Relaxed structures from a DFT study of an O vacancy near the interface of SiO2 on the polar faces of Al0.25Ga0.75N

They can include metastable forms and reference structures, such as a clean host or a free molecule. Learned potentials proposed many of the starting structures, and made any amorphous part.

A periodic cell (Al40Ga118H12N150O145Si66), relaxed in HSE06:
531
Lattice="11.0371 11.4701 0 -11.9201 11.4701 0 0.8757 -0.6175 24.9292" pbc="T T T"
N -3.002 7.173 0.545
N -9.172 8.84 0.453
N 2.305 8.829 0.462
N -3.41 18.653 0.465
N -6.852 11.065 0.61
N 4.631 11.065 0.58
N -2.073 4.157 0.701
N 3.302 5.715 0.716
N 0.16 6.439 0.719
N -6.065 7.937 0.715
N 5.434 7.937 0.674
N -2.504 15.623 0.674
N -5.67 16.363 0.729
N 2.861 17.181 0.729
N -0.267 17.911 0.711
N 7.795 10.333 0.845
N 5.798 16.36 0.765
N -1.152 21.038 0.842
N -1.095 1.137 0.936
N 1.041 3.394 0.86
N -0.727 9.554 0.863
N -3.693 10.325 0.882
N -10.029 11.889 0.878
N 1.445 11.881 0.888
N -1.542 12.597 0.938
N -4.686 13.373 0.87
N 6.791 13.378 0.875
N 0.604 14.857 0.855
N -7.775 14.165 0.952
N 3.7 14.158 0.958
Ga -7.386 9.304 1.238
Ga 4.105 9.301 1.207
Ga -3.877 16.878 1.225
Ga -1.61 19.185 1.222
Ga -3.45 5.395 1.284
Ga 1.925 7.025 1.27
Ga -1.184 7.705 1.257
Ga -4.266 8.517 1.343
Ga 7.233 8.517 1.286
Al -10.413 10.066 1.282
Al 1.053 10.06 1.286
Ga 6.355 11.558 1.345
Ga -8.167 12.322 1.325
Ga 3.311 12.313 1.316
Ga -0.753 16.164 1.337
Ga 1.492 18.503 1.271
Ga -2.457 2.391 1.417
Ga 2.799 3.973 1.423
Ga -0.32 4.695 1.355
Al 5.032 6.175 1.358
Al 9.501 10.858 1.433
Ga -5.123 11.56 1.37
Ga -2.898 13.863 1.407
Ga 2.357 15.436 1.433
Al 4.582 17.641 1.394
Al 0.602 1.657 1.468
Al -1.985 10.851 1.457
Al 0.157 13.121 1.468
Ga -5.999 14.643 1.489
Ga 5.472 14.636 1.513
N 1.985 7.012 3.248
N -1.192 7.716 3.23
N 7.185 8.485 3.233
N -7.354 9.227 3.235
N 4.124 9.228 3.204
N 1.114 9.978 3.2
N -3.861 16.917 3.213
N -1.618 19.192 3.201
N 0.683 21.453 3.201
N 0.644 1.647 3.33
N -0.296 4.691 3.298
N -3.43 5.442 3.266
N 5.026 6.217 3.256
N -4.306 8.481 3.283
N -2.018 10.79 3.325
N 9.472 10.798 3.304
N -5.131 11.557 3.315
N 6.351 11.562 3.294
N -8.175 12.325 3.291
N 3.3 12.324 3.286
N 0.2 13.111 3.327
N -2.928 13.873 3.347
N -0.729 16.156 3.28
N 4.583 17.685 3.293
N 1.554 18.482 3.257
N 2.825 3.997 3.355
N 8.553 13.876 3.357
N -5.991 14.673 3.398
N 5.484 14.674 3.421
N 2.385 15.464 3.365
Al 5.446 7.989 3.836
Ga 1.049 3.442 3.948
Ga -2.069 4.206 3.943
Al 3.279 5.753 3.889
Ga 0.184 6.483 3.884
Ga -2.95 7.216 3.913
Al -6.04 7.984 3.881
Al 2.402 8.758 3.87
Ga -0.677 9.496 3.872
Ga -3.802 10.273 3.928
Ga 7.685 10.277 3.889
Ga -6.888 11.021 3.927
Ga 4.592 11.02 3.906
Ga -9.95 11.8 3.873
Ga 1.525 11.79 3.875
Ga -1.578 12.591 3.932
Ga 9.901 12.596 3.934
Ga -7.776 14.128 3.938
Ga 0.609 14.901 3.946
Ga -2.508 15.678 3.913
Al -5.575 16.443 3.89
Al 5.894 16.439 3.94
Al 2.84 17.214 3.915
Ga -0.253 17.947 3.862
Ga -3.381 18.687 3.861
Al 1.962 20.227 3.885
Ga -1.115 20.972 3.854
Ga -4.691 13.344 3.965
Ga 6.789 13.345 3.967
Ga 3.699 14.12 3.953
N 5.452 8.024 5.74
N 3.254 5.764 5.784
N -6.038 8.017 5.789
N 2.433 8.739 5.787
N -0.677 9.505 5.816
N 7.667 10.314 5.841
N -9.953 11.814 5.817
N 1.52 11.797 5.818
N -5.557 16.432 5.778
N 5.91 16.431 5.836
N 2.821 17.217 5.817
N -0.218 17.91 5.834
N -3.354 18.703 5.808
N 1.992 20.205 5.812
N -1.11 20.984 5.807
N 1.022 3.452 5.88
N -2.012 4.209 5.889
N 0.216 6.456 5.855
N -2.932 7.235 5.864
N -3.831 10.301 5.882
N -6.857 11.006 5.89
N 4.628 11.009 5.864
N -1.575 12.574 5.862
N 9.906 12.588 5.873
N -4.702 13.303 5.897
N 6.784 13.313 5.898
N -7.776 14.119 5.874
N 3.704 14.112 5.89
N 0.585 14.902 5.875
N -2.447 15.676 5.857
Ga 2.819 3.971 6.43
Ga 5.043 6.234 6.441
Al 1.962 6.996 6.419
Ga 7.224 8.505 6.429
Al 4.172 9.251 6.417
Ga 9.465 10.783 6.441
Al 6.36 11.557 6.447
Ga -2.91 13.86 6.446
Al -0.704 16.155 6.44
Al 1.519 18.444 6.417
Ga -1.577 19.2 6.422
Ga 0.655 21.506 6.442
Ga 0.651 1.628 6.46
Al -0.271 4.708 6.457
Ga -3.375 5.454 6.537
Ga -1.15 7.74 6.469
Ga -4.277 8.499 6.504
Al -7.305 9.249 6.451
Ga 1.088 10.017 6.459
Ga -2.018 10.773 6.45
Al -5.128 11.552 6.482
Ga -8.194 12.315 6.475
Ga 3.278 12.302 6.472
Ga 0.203 13.079 6.468
Ga 8.562 13.866 6.475
Ga 5.485 14.641 6.508
Ga -5.991 14.657 6.47
Ga 2.369 15.417 6.456
Ga -3.81 16.926 6.486
Ga 4.599 17.707 6.51
N -0.272 4.692 8.341
N 1.976 6.989 8.323
N 4.231 9.221 8.313
N 6.375 11.575 8.324
N -0.697 16.122 8.323
N 1.532 18.424 8.321
N 0.699 1.597 8.408
N 2.865 3.939 8.356
N 5.104 6.209 8.402
N -1.177 7.761 8.413
N 7.219 8.475 8.371
N -7.258 9.224 8.364
N -10.352 10.104 8.413
N 1.102 10.066 8.418
N -2.009 10.754 8.382
N 9.494 10.777 8.395
N -5.131 11.568 8.376
N 3.25 12.342 8.42
N -8.218 12.359 8.433
N 0.237 13.029 8.408
N -2.911 13.843 8.363
N 8.563 13.847 8.406
N -6.016 14.69 8.422
N 2.406 15.375 8.391
N -3.845 16.902 8.437
N -1.581 19.221 8.364
N -3.414 5.422 8.494
N -6.378 6.228 8.504
N -4.313 8.466 8.467
N 5.465 14.666 8.469
Ga 0.175 6.491 8.944
Al 3.706 14.123 8.943
Al -7.766 14.156 8.92
Ga -0.277 17.91 8.923
Ga 1.989 20.222 8.902
Ga 1.091 3.435 8.975
Ga -2.026 4.157 9.042
Ga 3.324 5.71 9.003
Al 5.507 7.962 8.998
Ga 2.453 8.783 8.965
Ga -3.788 10.27 8.994
Ga 7.669 10.276 8.958
Ga -6.889 11.04 9.018
Ga 4.629 11.04 8.972
Al 1.532 11.803 9.048
Ga -1.581 12.558 8.964
Ga 9.93 12.601 8.951
Ga -4.681 13.372 9.004
Ga 0.626 14.838 9.026
Ga -2.468 15.622 8.994
Ga 2.876 17.137 9.025
Ga -3.348 18.696 9.046
Ga -1.074 20.977 9.001
Ga -2.934 7.224 9.112
Ga -0.666 9.525 9.089
Al -9.929 11.858 9.052
Ga 6.794 13.323 9.077
Al -5.566 16.418 9.104
Al -6.02 7.992 9.155
Al 5.907 16.394 9.158
N 3.675 14.149 10.787
N -7.799 14.205 10.754
N -0.229 17.932 10.848
N 1.967 20.151 10.842
N 1.068 3.403 10.891
N 0.23 6.542 10.873
N 5.521 7.962 10.869
N 2.503 8.74 10.923
N -3.763 10.274 10.911
N 7.751 10.27 10.875
N 4.621 11.031 10.895
N -1.598 12.571 10.865
N 9.95 12.604 10.895
N -2.448 15.555 10.902
N -1.992 4.07 10.974
N 3.265 5.759 10.977
N -6.934 11.025 11.003
N 1.545 11.81 10.989
N -9.922 11.897 11.048
N 6.848 13.297 11.037
N -4.645 13.374 10.953
N 0.586 14.759 10.968
N 2.805 17.174 11.003
N -3.281 18.676 10.981
N -1.013 21.023 11.013
N -2.926 7.205 11.055
N -6.106 8.06 11.15
N -0.639 9.553 11.064
N -5.569 16.394 11.078
N 5.896 16.362 11.131
Al 1.964 7.017 11.214
Ga 9.499 10.803 11.203
Al 1.486 18.408 11.15
Ga 3.364 12.369 11.358
Al 0.617 1.694 11.524
Ga -0.207 4.725 11.471
Al 4.26 9.258 11.471
Ga -10.243 10.048 11.518
Ga -2.016 10.813 11.524
Ga -5.101 11.571 11.489
Ga -8.076 12.493 11.515
Al 0.136 12.988 11.545
Al -2.874 13.825 11.526
Ga -6.065 14.556 11.546
Ga -0.686 16.116 11.508
Ga 2.814 3.947 11.607
Ga 7.302 8.477 11.553
Al 8.589 13.777 11.563
Ga 5.407 14.486 11.6
Ga 2.342 15.33 11.636
Ga -3.719 16.86 11.616
Ga -3.296 5.376 11.668
Ga -1.123 7.749 11.741
Ga -4.233 8.526 11.68
Al -7.492 9.331 11.655
Ga 1.18 10.006 11.713
Ga -1.524 19.18 11.701
Ga 5.033 6.262 11.761
Ga 6.39 11.499 11.843
Ga 4.55 17.665 11.822
O -6.87 13.473 13.023
H 2.824 3.838 13.133
O 4.682 9.345 13.125
O -8.749 9.735 13.108
O 4.724 13.439 13.074
O 0.311 1.863 13.226
O -0.067 5.207 13.23
O -0.214 12.469 13.171
O -2.632 13.603 13.223
H 2.398 15.299 13.159
O -0.548 16.575 13.25
H -1.338 19.348 13.22
H -1.071 7.761 13.28
O -5.006 11.386 13.261
O 8.707 13.39 13.29
O -3.232 16.728 13.342
O -2.772 5.172 13.414
O 7.286 8.814 13.351
O -3.949 8.918 13.449
O 1.563 9.516 13.424
O 4.89 6.234 13.599
Si 6.117 9.891 13.653
O -2.401 11.048 13.69
O 4.474 17.559 13.663
Si -1.635 12.562 13.929
Si -3.978 10.421 14.006
Si -0.989 2.077 14.111
Si -1.361 5.214 14.145
Si -1.856 16.683 14.166
Si -6.743 13.774 14.631
Si -8.482 9.309 14.704
Si 2.448 9.323 14.746
Si 4.681 13.801 14.658
O 2.779 19.195 14.724
O 3.235 7.904 14.81
O -5.567 14.903 14.773
O 5.828 14.968 14.811
O -1.128 3.668 14.896
Si 4.101 6.556 14.971
O -7.092 10.048 14.983
O 3.353 10.658 14.997
Si 3.624 17.838 15.004
O 3.191 14.243 15.086
O -8.204 14.27 15.14
O -1.829 17.998 15.145
O 3.007 5.354 15.244
O 5.962 10.197 15.239
O -1.823 15.454 15.212
O 2.46 16.729 15.256
O -1.363 6.27 15.368
O -4.545 10.516 15.529
O -6.357 12.508 15.54
O -1.34 12.918 15.476
O -0.649 1.516 15.614
O 5.05 12.574 15.633
O 0.641 14.721 15.716
O -9.641 9.639 15.789
Si 4.686 11.007 15.828
Si 2.165 15.243 15.825
O 1.22 3.44 15.925
Si 2.792 3.896 15.876
O -3.84 5.653 15.885
Si -6.084 10.953 15.859
O -4.176 17.039 15.864
Si -0.921 14.407 16.011
O 1.52 9.242 16.056
Si -4.836 15.553 16.076
Si 6.584 15.614 16.077
Si -0.267 2.992 16.225
Si -2.988 18.117 16.246
O -6.526 6.53 16.399
Si -2.599 6.612 16.359
O 5.03 6.655 16.35
O 8.59 8.235 16.433
O -2.888 8.207 16.53
O -1.071 21.159 16.547
O 7.731 14.619 16.631
O -3.859 14.46 16.762
O -0.79 9.764 16.92
O -6.025 15.8 17.147
Si 0.445 20.925 17.11
Si 9.388 9.404 17.22
O 5.47 15.733 17.24
O 3.148 3.898 17.423
Si 0.713 9.357 17.398
O -6.485 10.64 17.383
O 4.426 10.609 17.359
O 8.438 10.712 17.422
O 2.503 15.255 17.388
Si -2.244 9.371 17.485
O -0.942 3.263 17.646
O -1.368 14.5 17.575
Si 5.566 5.83 17.665
Si 5.047 17.215 17.745
O -2.471 17.65 17.71
O -2.152 6.119 17.83
O -3.173 10.669 17.768
O 0.575 19.469 17.858
Si -2.532 3.016 18.052
Si -2.916 14.418 18.089
O 0.751 7.928 18.191
O -10.177 10.603 18.202
O 1.32 10.516 18.378
O 6.916 6.327 18.461
O -4.676 6.289 18.584
O 8.326 13.028 18.667
O -2.117 20.453 18.734
Si 3.163 4.677 18.814
O 4.414 5.708 18.798
Si 7.864 11.483 18.75
Si 2.562 16.067 18.762
O 3.855 17.05 18.805
Si 4.721 11.039 18.88
Si -6.618 11.091 18.924
O 6.287 11.39 18.931
O -3.087 13.048 18.912
O 1.278 17.045 18.898
Si -3.512 17.261 18.888
O 1.815 5.552 19.016
Si -3.186 5.748 19.018
O -1.918 8.837 18.981
O -7.564 12.407 19.037
O -3.081 4.119 19.105
Si -3.588 11.532 19.096
O -3.384 15.647 19.051
O 3.906 12.409 19.19
Si 0.877 18.583 19.209
Si 1.28 7.023 19.427
O -5.155 11.551 19.373
Si -10.351 11.117 19.746
O -7.142 9.802 19.771
O 4.325 9.771 19.829
O 3.325 3.457 19.851
Si 1.111 11.062 19.894
O 2.719 14.894 19.851
O 2.138 19.282 19.936
O 2.027 1.181 20.001
O 2.522 7.797 20.106
Si 9.824 9.894 20.078
O 8.501 10.804 20.077
O 11.056 10.934 20.139
O 1.525 12.609 20.121
Si -8.408 13.34 20.076
Si 2.989 13.335 20.165
O -3.039 17.974 20.249
O -0.392 18.468 20.227
Si -1.692 9.79 20.284
O -0.427 10.783 20.262
O -2.652 6.401 20.385
O 0.04 6.743 20.449
O -2.94 10.798 20.392
Si -8.3 9.115 20.677
Si 3.183 9.11 20.775
O -9.487 10.213 20.766
O 2.028 10.23 20.928
Si -1.79 18.658 21.009
Si -1.373 7.052 21.148
O -2.024 20.249 21.228
O -1.527 8.647 21.392
O -7.591 13.325 21.463
O 3.814 13.406 21.553
O -6.153 11.2 22.123
O 5.356 11.266 22.07
O -7.888 8.654 22.184
O 3.626 8.68 22.283
O -1.834 17.993 22.517
Si -6.682 12.631 22.584
Si 4.769 12.653 22.599
O -1.429 6.424 22.659
O 5.361 4.207 23.217
O -5.366 8.639 23.184
O 6.143 8.653 23.156
O 4.928 15.717 23.217
O 0.002 4.271 23.298
O 2.765 4.709 23.347
O 1.558 7.303 23.273
O -5.484 13.421 23.339
O -0.455 15.789 23.272
O 1.118 18.79 23.265
O -1.271 1.918 23.398
O -2.705 4.088 23.408
O -4.11 6.25 23.446
O 7.407 6.272 23.382
O -1.686 13.394 23.372
O 5.95 13.438 23.387
O -3.132 15.57 23.376
O 2.321 16.17 23.356
O 1.556 0.875 23.514
O 4.688 6.619 23.544
Ga 6.021 10.396 23.502
O 1.11 12.331 23.521
Si 2.273 19.849 23.544
O -2.79 8.321 23.638
O 8.722 8.349 23.575
Si 2.694 8.371 23.59
O -1.155 10.336 23.645
Ga -5.464 10.377 23.556
O 10.345 10.353 23.629
O -3.72 10.9 23.609
O 7.768 10.919 23.571
O 4.204 18.109 23.572
Ga 1.195 5.561 23.694
O 1.982 9.843 23.736
O -9.43 9.873 23.683
O 3.687 12.086 23.744
O -7.796 12.163 23.741
Ga -4.896 15.189 23.706
Ga 6.569 15.201 23.744
Ga 0.764 17.046 23.686
Si -2.959 18.236 23.657
Si -1.27 3.461 23.815
Si 4.215 5.085 23.845
Si -2.564 6.738 23.757
Si 6.159 7.25 23.828
Si -1.699 14.937 23.787
Ga -0.188 0.595 23.887
Si -5.351 7.245 23.872
Ga -0.638 12.05 23.889
Si 3.766 16.559 23.859
Si -2.621 9.85 24.047
Si 8.87 9.872 24.007
Si -9.189 11.425 24.05
Si 2.272 11.398 24.063
H 1.938 2.757 24.765
H 0.093 9.033 24.774
H -3.843 12.713 24.777
H 7.637 12.737 24.781
H 1.511 14.215 24.762
H -0.328 20.52 24.752
H -6.816 13.576 24.868
H 4.688 13.577 24.875
